Simulation summary

Task: estimate the DFT-PBEsol result for the (110) facet of tetragonal ZrTiNbN3 [I4mm, tetragonal] (4.4-Å-thick slab).
Answer: work function 2.95 eV

Q: What does DFT-HSE06 give for Ga substituting for Si in trigonal Ni6BSi2 [P31m, trigonal] (1 of 6 replaced)?
A: The density of states within about 0.4 eV of the Fermi level is 0.310 states/eV per atom.